First-principles data

The (2 0 1̄) surface of Zr₃Y₄O₁₂ in P1̄ was studied in r2SCAN+rVV10, where its γ_surf equals 1.4 J m⁻².